DFT results

| Formula | Space group | Case | Functional | Remark | Result | experiment |
|---|---|---|---|---|---|---|
| SrCaRh$_2$Sn$_2$ | Imma | - | MS0 | - | N(E) within ~0.4 eV of E$_F$ 0.636 states/eV per atom | - |
| ordered Ge$_{0.25}$Si$_{0.75}$ | R3m | -1.6% biaxial strain in the (0001) plane | PBEsol on HSE06 bands + spin-orbit coupling | doubtful | μ$_p$ at 300 K (isotropic average) 2103 cm² V⁻¹ s⁻¹; hole mobility at 300 K averaged over directions in the strained plane 2822 cm² V⁻¹ s⁻¹; 300 K hole mobility in the direction normal to the strained plane 664.1 cm² V⁻¹ s⁻¹ | - |
| Sr$_2$AlAsO$_6$ | Fm-3m | - | HSE03 | - | calculated E$_{gap}$ 2.98 eV | - |
| chalcopyrite MgGeP$_2$ | - | - | PET-OMAD-S (machine-learned potential) | - | ΔH$_f$ -0.29 eV/atom | - |
| ZnGa$_2$Se$_4$ | P-42m | - | GW (G₀W₀@r2SCAN) | - | calculated E$_{gap}$ 2.49 eV | ZnGa2Se4 (phase not stated): band gap 2.2 eV (298 K, approximate; structure uncertain) |
| Zr$_4$P$_2$Se$_3$S | Pm | -0.75% uniaxial strain along [100] | rVV10 | without LO-TO splitting | top zone-centre optical mode 361 cm⁻¹ | - |
| RbK2H2F | I4/mmm | - | PET-MAD-S 1.6 (machine-learned potential) | - | elastic constant C$_{44}$ 9.81 GPa; VRH Poisson's ratio 0.223; aggregate compressional wave velocity V$_P$ 3.995 km/s; polycrystalline shear wave velocity 2.386 km/s; elastic Debye temperature θ$_D$ 279.8 K | - |
| Cd3Sn2S3Se2 | R3m | at 2 GPa | HSE06 | - | atomic volume 22.4 Å³ per atom | - |